## Fr2(NO2)(NO3) (#46)
DFT (r2SCAN) results
distance between the nearest nitrogen and oxygen atoms: 1.25 Å
distance between the nearest francium and oxygen atoms: 3.15 Å

## Mg-Co-Rh compound MgCoRh2 (#123)
DFT (r2SCAN) results
ħω_p (intraband, unscreened): 4.82 eV
lowest of the three principal unscreened plasma energies: 4.08 eV
localised surface plasmon Q factor (−ε1/ε2) for 633 nm light: 0.22
αs (opaque sample): 36 %
VLT (10 nm film): 16 %
width of the hyperbolic region: 0.00 eV